First-principles data

isolated system of one neutral phosphorus atom and one neutral lanthanum atom, lowest state found, positive when the dipole vector (− to +) points toward La
functional: scalar-relativistic r2SCAN
dipole moment (0.25 Å apart): 0.53 D
dipole moment (0.3 Å apart): -5.32 D
dipole moment (0.35 Å apart): -5.22 D
dipole moment (0.4 Å apart): -5.09 D
dipole moment (0.45 Å apart): -4.88 D
dipole moment (0.5 Å apart): -1.71 D